DFT results

Formula	Functional	Remark	Result
Ti diffusion along the [1-100] symmetric tilt boundary with a (11-22) boundary plane in hcp Ru	GGA-PBEsol	the same calculation in r2SCAN missed its lab check	diffusion activation energy along [1-100], including any defect formation 4.39 eV; diffusion activation energy along [11-2-3], including any defect formation 3.77 eV; change in diffusion activation energy from bulk to boundary (direction of lowest activation energy) -1.56 eV; activation energy in the easiest direction minus the bulk value, plus the segregation energy -1.86 eV
O diffusion in bulk Al	GGA-PBEsol	the same calculation in r2SCAN missed its lab check	activation energy for diffusion (including any defect formation energy) 1.04 eV
Pb diffusion along the Σ11 (113)[1-10] symmetric tilt grain boundary in fcc Rh	r2SCAN meta-GGA	this method missed its lab check	diffusion activation energy along [1-10], including any defect formation 2.39 eV; diffusion activation energy along [33-2], including any defect formation 3.07 eV; change in diffusion activation energy from bulk to boundary (direction of lowest activation energy) -0.85 eV; activation energy in the easiest direction minus the bulk value, plus the segregation energy -1.34 eV
Mg diffusing along the Σ11 (113)[1-10] STGB of fcc Ir	r2SCAN meta-GGA	this method missed its lab check	diffusion activation energy along [1-10], including any defect formation 2.80 eV; diffusion activation energy along [33-2], including any defect formation 3.76 eV; change in diffusion activation energy from bulk to boundary (direction of lowest activation energy) -1.46 eV; activation energy in the easiest direction minus the bulk value, plus the segregation energy -1.67 eV
Si diffusion along the Σ11 (113)[1-10] symmetric tilt grain boundary in bcc Mo	r2SCAN meta-GGA	this method missed its lab check	diffusion activation energy along [1-10], including any defect formation 1.90 eV; diffusion activation energy along [33-2], including any defect formation 3.36 eV; change in diffusion activation energy from bulk to boundary (direction of lowest activation energy) -2.34 eV; activation energy in the easiest direction minus the bulk value, plus the segregation energy -3.73 eV